DFT results

* BaMgAgGe2 [I-4m2]: HSE06 electronic density of states near the Fermi level (within about 0.4 eV) 0.233 states/eV per atom
* CsYbS2 [R-3m], (11-20) surface plane, 4.0 Å film: HSE12s (remark: 4f levels left out) calculated Eg^dir 3.869 eV
* cubic In2Ge2O7, substitutional Si on the In site, 1 in 8: r2SCAN+rVV10 calculated largest eigenvalue gap in the neighborhood of the Fermi level 1.860 eV, calculated E_LUMO − E_HOMO 0.000 eV; vs experimental value: undoped In2Ge2O7 (C2/m): band gap 4.43 eV
* Fe2PtAl3 [P4/mmm], neutral Al vacancy (14-fold site), 24-atom cell, from the pure elements: PBEsol formation energy 3.97 eV